Within HSE06 on r²SCAN geometries, an O atom (bonded to 3 In; 2.74 Å from the defect) at interstitial H (charge -1; as H on metal; nearest metals In at 1.8 Å, In at 2.1 Å, In at 2.8 Å, In at 3.1 Å and In at 3.2 Å) in indium zinc oxide (amorphous, 5 In per 1 Zn) (remark: such values missed their lab check; a learned potential made the glass; usually not the lowest form at this charge) is found to have a ¹⁷O NMR quadrupolar coupling parameter C_Q of 6.22 MHz.
Within r²SCAN with semicore states, an O atom (bonded to 2 In and 1 Ga at 1.86 to 2.23 Å) in amorphous In-Ga-Zn oxide (In:Ga:Zn = 1:4:1) (defect-free, quenched sample 4) (remark: such values missed their lab check; a learned potential made the glass) is found to have a ¹⁷O NMR quadrupolar coupling parameter C_Q of 4.80 MHz.
An O atom (bonded to 2 In and 2 Zn at 1.92 to 2.29 Å) in indium zinc oxide (amorphous, 2 In per 1 Zn) (defect-free quenched configuration #8) was studied in r²SCAN with semicore states (remark: such values missed their lab check; a learned potential made the glass), where its ¹⁷O NMR quadrupolar coupling parameter C_Q equals -1.40 MHz.
An O atom (bonded to 1 Ga and 2 Zn; 3.53 Å from the defect) at an O vacancy holding one H (charge +1; as H on metal; the missing O was bonded to 2 Ga and 1 Zn; nearest metals Ga at 1.9 Å, Ga at 2.0 Å, Zn at 2.6 Å, Zn at 3.0 Å and Zn at 3.4 Å) in gallium zinc oxide (amorphous, 1 Ga per 5 Zn) was studied in LAK on r²SCAN geometries (remark: such values missed their lab check; a learned potential made the glass), where its ¹⁷O NMR quadrupolar coupling parameter C_Q equals 5.15 MHz.